PBEsol ΔSCF on r2SCAN+rVV10 geometries gives a C atom (bonded to H, 2 C and La; one of 15 alike) of intact adsorbed LaCp3 on hydroxylated α-Al₂O₃(0001) surface with 15.3 bridging OH groups per nm² (0.73 nm⁻² coverage) (remark: not checked against measurements; less sure, as electrons probably drifted into a level that the hole pulls down) a core-level C 1s binding-energy shift (relative to C bonded to H, 2 C and La in gaseous LaCp3) of -1.43 eV. PBEsol ΔSCF on r2SCAN+rVV10 geometries predicts that a C atom (in a molecule with no bond to the surface; bonded to 2 H, C and S; one of 2 alike) of intact adsorbed Et2S on SiO₂(101) (α-cristobalite, single SiOH: 4.9 nm⁻²) (0.61 nm⁻² coverage) (remark: not checked against measurements) has a core-level C 1s binding-energy shift (relative to C bonded to 2 H, C and S in gaseous Et2S) of -0.38 eV. r2SCAN ΔSCF on r2SCAN+rVV10 geometries predicts that a C atom (bonded to 3 F and C) of intact adsorbed CF3COOH on bare (0001)-oriented cobalt surface (1.19 nm⁻² coverage) (remark: not checked against measurements) has an E_B(C 1s) + Φ(adsorbate-free surface) − E_B(C 1s, C bonded to 3 F and C in CF₃COOH gas) of -2.70 eV, a C 1s XPS shift, initial-state part (ref. C bonded to 3 F and 1 C in CF₃COOH gas, Φ of adsorbate-free surface added) of -0.16 eV and a C 1s binding-energy shift due to final-state screening (relative to C with bonds to 3 F and C in CF₃COOH vapour, after adding the adsorbate-free surface's work function) of -2.54 eV. HSE06 ΔSCF on r2SCAN geometries gives O-site C complexed with Hf-site La in HfZrO₄ (hafnium zirconate) (space group Pc) (polar orthorhombic phase, Hf and Zr in alternate (001) planes, charge +1, on the O site with 2 Hf at 2.12 to 2.24 Å and 2 Zr at 2.15 to 2.26 Å, atom: C with 2 O at 1.49 to 1.50 Å, 2 Zr at 2.16 to 2.36 Å, 1 Hf at 2.48 Å and 1 La at 2.77 Å, part of the defect) (remark: such values missed their lab check) a C 1s core-level binding energy shift relative to substitutional C on the O site in charge state -2 of 5.79 eV. PBEsol ΔSCF on r2SCAN+rVV10 geometries predicts that a C atom (in C5HF6O2; bonded to 3 F and C; one of 2 alike) of reacted hexafluoroacetylacetone (enol) (split into C5HF6O2 (on Ti) and H (on O)) on clean anatase TiO₂(101) surface (0.86 nm⁻² coverage) (remark: not checked against measurements; other products may be lower) has a C 1s chemical shift relative to C bonded to 3 F and C in gas-phase Hhfac, mean of 2 such atoms of -1.32 eV. r2SCAN ΔSCF on r2SCAN+rVV10 geometries predicts that a C atom (in C2H6Al; bonded to 3 H and Al; one of 2 alike) of the adsorbed product of the step AlMe3 → AlMe2* + Me* on bare (111)-oriented copper surface (1.14 nm⁻² coverage) (remark: not checked against measurements; the product may have lower forms) has a C 1s CLS (reference: C bonded to 3 H and Al in TMAl gas, WF of the adsorbate-free surface added) of -1.57 eV, an initial-state part of the C 1s shift (relative to C bonded to 3 H and Al in gaseous AlMe3, after adding the adsorbate-free surface's work function) of 0.68 eV and a final-state (screening) part of the C 1s shift (relative to C bonded to 3 H and Al in gaseous AlMe3, after adding the adsorbate-free surface's work function) of -2.25 eV. PBEsol ΔSCF on r2SCAN+rVV10 geometries gives a C atom (in C9H15Pt; bonded to H, 2 C and Pt, and to Pt of the surface; one of 2 alike) of the adsorbed product of the step Pt(MeCp)Me3 → C9H15Pt* + H* (Pt(MeCp)Me3 dissociates at a C-H bond of the ring's methyl) on bare (111)-oriented platinum surface (0.94 nm⁻² coverage) (remark: not checked against measurements; the program warned about the relaxation's electronic state; the product may have lower forms) a core-level C 1s binding-energy shift (relative to C bonded to H, 2 C and Pt in gaseous Pt(MeCp)Me3, C-C 1.43 Å, C-Pt 2.33 Å, after adding the adsorbate-free surface's work function) of 0.27 eV. HSE06 ΔSCF on r2SCAN+rVV10 geometries gives a C atom (in C4H12N2Sn; bonded to 3 H and N; one of 4 alike) of the adsorbed product of the step O-H* + O-Sn(NMe2)3* → (O)2Sn(NMe2)2* + HNMe2 (earlier: Sn(NMe2)4 binds at O-H and loses NMe2 as HNMe2) on hydroxylated m-HfO₂(-111) slab with 2.3 singly coordinated and 2.3 bridge-bonded OH groups per nm² of surface (0.76 nm⁻² coverage) (remark: not checked against measurements; the product may have lower forms) a C 1s binding energy shift with respect to C bound to 3 H and one N in gas-phase TDMASn of -0.35 eV.